With PBEsol, we obtain for the (10-11) surface of HfNi6Si4 (R-3m) (no spin) a specific surface energy of 2.02 J m-2.
With r2SCAN+rVV10, we obtain for the (11-20) surface of BiInSe3 (R3m) a specific surface energy of 0.57 J m-2.
With r²SCAN, we obtain for WTa(110) surface (Cmmm, #65) a specific surface energy of 3.35 J m-2.
With r²SCAN, we obtain for Au₂MgTh(111) surface (Fm-3m, #225) a specific surface energy of 1.08 J m-2.
Calculations on Al₅V(0001) surface (P6₃22, #182) with r²SCAN yield a specific surface energy of 1.36 J m-2.
Calculations on silver indium diselenide(10-14) surface (R-3m, #166) with r²SCAN yield a specific surface energy of 0.24 J m-2.
With PBEsol, we obtain for β-Rh₂As(100) surface a specific surface energy of 1.65 J m-2.
Calculations on Ni₃Si₄(10-14) surface (R-3m, #166) (NSP calculation) with r²SCAN yield a specific surface energy of 1.40 J m-2.
With r²SCAN, we obtain for CdSr₄O₅(001) surface (I4/m, #87) a specific surface energy of 0.60 J m-2.
With r²SCAN, we obtain for the (1-10) surface of La17MnSn6O36 (P1) (remark: perhaps lowered by a distortion) a specific surface energy of 0.69 J m-2.
With r2SCAN+rVV10, we obtain for antifluorite dicalcium germanide(110) surface a specific surface energy of 0.81 J m-2.
Calculations on BiLaSrBaO₆(001) surface (P-1, #2) with r²SCAN yield a specific surface energy of 0.90 J m-2.
Calculations on Cu₇AgP₈N₁₆(114) surface (I-4, #82) with PBEsol (remark: may be polar) yield a specific surface energy of 1.62 J m-2.
Calculations on the (11-20) surface of MgCdSeS (P3m1) with r2SCAN+rVV10 yield a specific surface energy of 0.53 J m-2.
Calculations on Sn₂ZrF₈(201) surface (C2/m, #12) with r2SCAN+rVV10 yield a specific surface energy of 0.21 J m-2.
Calculations on In₂SiS₃(010) surface (P-1, #2) with r2SCAN+rVV10 yield a specific surface energy of 0.19 J m-2.
With r²SCAN, we obtain for CuGe₁₂Si₁₆P₃(031) surface (P1, #1) (remark: may be polar) a specific surface energy of 1.21 J m-2.
Calculations on Al₃Ga₂CuEr₃(21-30) surface (P-62m, #189) with r²SCAN yield a specific surface energy of 1.45 J m-2.
Calculations on the (112) surface of Ru2P (Pnma) with r²SCAN yield a specific surface energy of 1.99 J m-2.
With r2SCAN+rVV10, we obtain for In₃₂PtHg₇Se₂₄(1-10) surface (P1, #1) (remark: perhaps lowered by a distortion) a specific surface energy of 0.44 J m-2.
With r2SCAN+rVV10, we obtain for the (101) surface of Al4SnBi2Te (I-42m) a specific surface energy of 0.69 J m-2.
Calculations on Hg₃TeS₂(100) surface (Imm2, #44) with r2SCAN+rVV10 yield a specific surface energy of 0.29 J m-2.
Calculations on the (041) surface of Hf3Bi2Sb (Cmcm) with r2SCAN+rVV10 yield a specific surface energy of 1.14 J m-2.
With r²SCAN, we obtain for MoW₂(110) surface (Fmmm, #69) a specific surface energy of 3.57 J m-2.